DFT results

AgF12NbTa in P1, triclinic | SevenNet-0 (machine-learned potential) (remark: doubtful: it includes the strain energy of another functional's geometry) | formation energy referenced to the P-1 phases of Ta2AgF12 and Nb2AgF12 0.260 meV/atom